## intergranular diffusion of rhenium along the Σ5(210)[001] symmetrical tilt boundary of bcc molybdenum
PBEsol results
remark: the same calculation in r2SCAN missed its lab check; may depend on the cell's width
ΔE_seg (reference: most stable solute site in bulk Mo, negative = segregation favored): -0.31 eV

## an As vacancy near the interface of pseudomorphic Al0.25Ga0.75As on GaAs(001), 0.7 Å into the GaAs from interface 1, at a site bonded to 4 Ga, Fermi level at the VBM of GaAs, against grey As
r2SCAN results
remark: one site in one model; the defect moves or rebonds away from this site; not converged with the cell's size; not checked against measurements
ΔEf, charge state -2: 4.92 eV
ΔEf, charge state -3: 5.44 eV

## Σ5 (310)[001] symmetric tilt coincidence-site-lattice boundary in CsCl-type RhAl with Nb occupying the Al site, one impurity atom per 0.84 nm²
PBEsol results
remark: not checked against measurements
energy change on moving the solute from a substitutional site in bulk RhAl to the most stable segregation site: -1.04 eV

## SiH2Cl(ads) on Mo3Si(110) (Si-term., 3.7 PF3/nm² preadsorbed), lateral cell area: 1.35 nm²
r²SCAN+rVV10//rev-vdW-DF2 results
remark: the same calculation in rev-vdW-DF2 missed its lab check on clean surfaces
formation energy (gas-phase references: SiH4, HCl, H2): -1.70 eV
shift in adsorption energy vs. the clean surface (positive if weaker): 0.32 eV

## gaseous Ga(acac)3, name: tris(acetylacetonato)gallium
G0W0@ωB97X-D3(BJ)//ωB97X-D3(BJ) results
remark: not checked against measurements
IE of occupied level 26, numbered from the top with degenerate levels merged: 23.7 eV
IE of occupied level 27, numbered from the top with degenerate levels merged: 24.6 eV
IE of occupied level 28, numbered from the top with degenerate levels merged: 24.6 eV
IE of occupied level 29, numbered from the top with degenerate levels merged: 25.1 eV
IE of occupied level 30, numbered from the top with degenerate levels merged: 25.2 eV
IE of occupied level 31, numbered from the top with degenerate levels merged: 31.1 eV

## a-InGaO (In:Ga = 1:1), In atom (bonded to 5 O and 1 H; to 5 O without the defect; 2.14 Å from the defect) at interstitial H (charge -1; as H on metal; nearest metals Ga at 1.8 Å, In at 2.1 Å, In at 2.3 Å, In at 3.0 Å and Ga at 3.3 Å)
LAK on r²SCAN geometries results
remark: such values missed their lab check, which had only other elements; a learned potential made the glass; usually not the lowest form at this charge
C_Q(¹¹⁵In): -160 MHz

## an extra C atom in amorphous MoN, in one cell, at the highest saddle of the easiest endless path, with nearby atoms Mo 1.91, N 1.95, Mo 2.07, Mo 2.22 Å away
r2SCAN results
remark: a learned potential made the glass
partial charge on carbon from Bader analysis: -0.75 e
estimated carbon partial volume v_C: 3.5 Å3
largest single-atom displacement in the host matrix (species: N): 1.38 Å

## the reaction Ru(acac)3* → Ru(acac)2* + acac* on Ru(10-15) precovered with 1.2 acac per nm², 1.69 nm² cell, acac: acetylacetonate
r²SCAN+rVV10//rev-vdW-DF2 results
remark: the same calculation in rev-vdW-DF2 missed its lab check on clean surfaces' barriers; the barrier may be far too high, as the path may not begin at the reactant's lowest pose
activation energy (Ea) relative to the adsorbed reactant state: 0.78 eV
saddle-point energy with respect to the gaseous reactant: -4.68 eV
ΔETS relative to the clean surface (gas-phase reference for both): 1.07 eV

## [Cd(H3SiO4)2(H2O)4] in water, octahedral, singlet, ligand bound by 2 O, protonated at O ×6; ligand, in any protonation state: silicate
ωB97M-V/SMD//B3LYP-D4 with no outer waters results
E_HOMO: -10.133 eV
E_LUMO (possibly a diffuse state): 0.329 eV
solvation free energy (continuum model): -320.3 kJ/mol
net dipole moment: 26.63 D

## amorphous In-Ga-Zn-O (In:Ga:Zn = 1:3:6), Ga atom (bonded to 4 O at 1.83 to 1.87 Å) (the higher in coupling of 2 such), pristine, quenched model 7
HSE06 on r²SCAN geometries results
remark: such values missed their lab check; a learned potential made the glass
quadrupole interaction constant C_Q of the ⁷¹Ga nucleus: 11.1 MHz

## θ-Al2O3, migration of the Y_Al–V_Al pair, path: the lowest for long-range travel along one line, charge -3
HSE06 results
remark: not checked against measurements
migration energy: 3.21 eV

## 3C-SiC [F-43m], Al on Si's site next to Al on Si's site, in its lowest form at each charge
DD-r²SCAN results
remark: the pair may not be bound; not checked against measurements
relaxation volume in charge state -2 with the Fermi level at the valence band maximum: 7.9 Å3
defect relaxation volume in charge state -2 at EF = E_CBM: 8.5 Å3
min. slope of formation energy vs. (001) biaxial tensile strain across orientational variants of the defect, q = -2, EF = VBM: -161 meV/%
maximum dE_f/dε over defect orientations for biaxial tensile strain in the (001) plane, q = -2, EF at the VBM: -148 meV/%
lowest slope of formation energy vs. tensile strain among defect orientations, uniaxial stress along [110], charge -2, Fermi level at the valence band maximum: -85 meV/%
upper limit over orientations of the formation energy vs. tensile strain slope, uniaxial stress along [110], charge -2, Fermi energy at the valence band edge: -74 meV/%